Computed values

With PBE0-D3(BJ), we obtain for the gas-phase reaction Sb(OtBu)3 → Sb(OtBu)2 + OtBu a Sb-O distance to the leaving ligand in the reactant of 1.968 Å, a total Wiberg-Mayer bond order to the leaving ligand of 0.71, a relaxed force constant of the bond that breaks of 280 N/m, a Bader charge on the leaving ligand in the reactant of -0.64 e and an electronic dissociation energy to unrelaxed fragments of 326 kJ/mol.
Calculations on the gas-phase reaction SbH2(OMe) → SbH2 + OMe with PBE0-D3(BJ) yield a Sb-O distance to the leaving ligand in the reactant of 1.961 Å, a total Wiberg-Mayer bond order to the leaving ligand of 0.77, a relaxed force constant of the bond that breaks of 315 N/m, a Bader charge on the leaving ligand in the reactant of -0.62 e and an electronic dissociation energy to unrelaxed fragments of 274 kJ/mol.